Computed values

At the r²SCAN+rVV10 level, C44H26 [P-1, no. 2] shows a mean Bader charge (C) of -0.03 e and a mean Bader charge (H) of 0.05 e.